Calculated properties

According to RPBE + transition-state theory with a kT/h prefactor, a Si dangling bond (backed by two Si and one Ge, a centre of the Pb family) near the interface of SiO₂ on Si₀.₇₅Ge₀.₂₅(001) strained to the silicon lattice (0.9 Å into the Si0.75Ge0.25 from interface 1, total charge 0, reaction: Si-H + H2O → Si-OH + H2) (remark: one path at one site in one model; an end point may not be fully relaxed; the reactants have a lower arrangement; not checked against measurements) has a log₁₀ of the forward reaction rate (s⁻¹) including zero-point energy at 125 °C of -1.0 and a log₁₀ of the forward reaction rate (s⁻¹) including zero-point energy at 400 °C of 4.9. At the r²SCAN + transition-state theory with a kT/h prefactor level, an O dangling bond (backed by one Si) near the interface of SiO2 on the polar faces of 4H-SiC (3.3 Å into the amorphous SiO2 from interface 1, the Si face, (0001), of 4H-SiC against SiO2, total charge 0, reaction: O-H + H′2 → O-H′ + HH′) (remark: one path at one site in one model; the same calculation in HSE06 missed its lab check) shows a log₁₀ of the forward reaction rate (s⁻¹) including zero-point energy at 125 °C of -27.0, a log₁₀ of the forward reaction rate (s⁻¹) including zero-point energy at 400 °C of -10.5, a log10 of the ZPE-corrected reverse rate constant in s⁻¹ at 125 °C of -27.6 and a log10 of the ZPE-corrected reverse rate constant in s⁻¹ at 400 °C of -10.8. According to HSE06 + transition-state theory with a kT/h prefactor, an N dangling bond (backed by two Si) near the interface of nitrided SiO2 on Si(001) (1.9 Å into the amorphous SiO2 from interface 2, total charge 0, reaction: N-H + H′2 → N-H′ + HH′) (remark: one path at one site in one model; this method missed its lab check) has a log₁₀ of the forward reaction rate (s⁻¹) including zero-point energy at 125 °C of -32.4, a log₁₀ of the forward reaction rate (s⁻¹) including zero-point energy at 400 °C of -13.6, a log10 of the ZPE-corrected reverse rate constant in s⁻¹ at 125 °C of -32.4 and a log10 of the ZPE-corrected reverse rate constant in s⁻¹ at 400 °C of -13.7. According to r²SCAN + transition-state theory with a kT/h prefactor, near-interface regular oxygen atom, a-SiO₂ on a-InGaZnO₄, model no. 2 (4.4 Å into the amorphous InGaZnO4 from interface 2, total charge +1, reaction: O-H → H on another O, sought towards the channel's middle) (remark: one path at one site in one model; not checked against measurements) has a log₁₀ of the forward reaction rate (s⁻¹) including zero-point energy at 125 °C of 2.6 and a log₁₀ of the forward reaction rate (s⁻¹) including zero-point energy at 400 °C of 7.0.